Calculated properties

TASK run on O interstitial near SiO2 on polar-face 4H-SiC, 0.3 Å inside 4H-SiC at interface 1 with SiO2 (Si face, (0001)), bonds to 1 C plus 1 Si in the 0 charge state and to 4 Si in the -2 charge state (remark: one site in one model; a metastable level in HSE06; its depth differs with its charge; the same calculation in HSE06 missed its lab check) finished: transition level above valence band of 4H-SiC (-1/-2) = 0.74 eV